Calculated properties

When Pt substituting for Au in Zr2AuAg [I4/mmm] (1 in 8) is calculated with MACE-MPA-0 (machine-learned potential), the energy of substitution is -0.8 eV. We ran vdW-DF-cx on Al substituting for Si in LaScRhSi2 [I-4m2] (1 in 10) (remark: doubtful: it includes the strain energy of another functional's geometry) and found that its energy of substitution is 1.0 eV. We ran r2SCAN on the Ag_{Cu} defect (site 2 of 3) in SrCa2Cu9 [C2/m, #12] (on 1 of 27 sublattice sites) and found that its energy of substitution is 0.0 eV. We ran r2SCAN on the Te_{Zn} defect in orthorhombic Cu2ZnSiS4 (on 1 of 4 sublattice sites) and found that its energy of substitution is 3.7 eV. When the Be_{Mg} defect in MgB4 [Pnma, #62] (on 1 of 8 sublattice sites) is calculated with PET-OMAD-S (machine-learned potential), the energy of substitution is 1.6 eV. We ran HSE06 on Pt substituting for Fe in L12 FePd3 [Pm-3m] (1 in 8) (remark: doubtful: it includes the strain energy of another functional's geometry) and found that its energy of substitution is 1.0 eV. We ran SevenNet-0+D3(BJ) (machine-learned potential) on O substituting for N (next to 5 In and 1 Sc) in ScInN2 [Pmma] (1 in 16) and found that its energy of substitution is -2.2 eV. We ran HSE06 on the Mg_{In} defect in LaCuIn [P31m, #157] (on 1 of 9 sublattice sites) and found that its energy of substitution is 0.8 eV. We ran HSE06 on the F_{O} defect in Ca4AsBiO [I4mm, #107] (on 1 of 5 sublattice sites) and found that its energy of substitution is 1.0 eV. When the Sb_{Cu} defect in hexagonal beta-CuCNS (on 1 of 8 sublattice sites) is calculated with r²SCAN+rVV10 (remark: doubtful: it includes the strain energy of another functional's geometry), the energy of substitution is 2.7 eV. When the Sb_{Se} defect (site 3 of 3) in TaPtSSe3 [P3m1, #156] (on 1 of 12 sublattice sites) is calculated with MS1 (remark: doubtful: it includes the strain energy of another functional's geometry), the energy of substitution is 0.9 eV. We ran OFR2 on the C_{S} defect in zinc-blende CdS [F-43m, #216] (on 1 of 16 sublattice sites) (remark: doubtful: it includes the strain energy of another functional's geometry) and found that its energy of substitution is 6.3 eV. When the P_{Ge} defect (next to 2 Ge and 2 Sn) in ordered Sn0.5Ge0.5 [Cm, #8] (on 1 of 18 sublattice sites) is calculated with HSE06, the energy of substitution is 0.5 eV. When Ru substituting for Cu in SrCuO2 [Cmcm] (1 in 8) is calculated with HSE06 (remark: doubtful: it includes the strain energy of another functional's geometry), the energy of substitution is -2.6 eV. We ran PBEsol on the Nb_{V} defect (site 2 of 8) in V2IrCoGe2 [Pm, #6] (on 1 of 16 sublattice sites) and found that its energy of substitution is -0.2 eV. When the Ge_{P} defect in TaPO5 [P4/nmm, #129] (on 1 of 8 sublattice sites) is calculated with HSE06 (remark: doubtful: it includes the strain energy of another functional's geometry), the energy of substitution is 6.1 eV. When the Mg_{Ti} defect in TiTa2Sb [P42/mmc, #131] (on 1 of 8 sublattice sites) is calculated with PBEsol, the energy of substitution is 1.3 eV. We ran r2SCAN on the Ge_{Ti} defect (site 2 of 2) in D024 TiPt3 (on 1 of 12 sublattice sites) and found that its energy of substitution is 2.8 eV. We ran optB88-vdW on Ge substituting for Sn (next to 4 Au and 2 Sb) in AuSn3Sb2 [I4/mmm] (1 in 15) (remark: doubtful: it includes the strain energy of another functional's geometry) and found that its energy of substitution is 0.7 eV. When the Li_{Ga} defect in Ta5Ga2C3 [R-3m, #166] (on 1 of 8 sublattice sites) is calculated with r²SCAN+SOC (remark: doubtful), the energy of substitution is 1.2 eV. We ran HSE06 on Sb substituting for Ni in Ni2B [I4/mcm] (1 in 16) and found that its energy of substitution is 1.5 eV. We ran PBEsol on the Pd_{Ti} defect in TiN (on 1 of 27 sublattice sites) and found that its energy of substitution is 6.4 eV. We ran AM05 on the Ga_{Cu} defect in auricupride (AuCu3) (on 1 of 24 sublattice sites) (remark: doubtful: it includes the strain energy of another functional's geometry) and found that its energy of substitution is -0.4 eV. When the Zn_{Al} defect in ordered CuGa0.5Al0.5Se2 [I-42m, #121] (on 1 of 5 sublattice sites) is calculated with r²SCAN+D3(BJ)-ATM, the energy of substitution is 0.8 eV.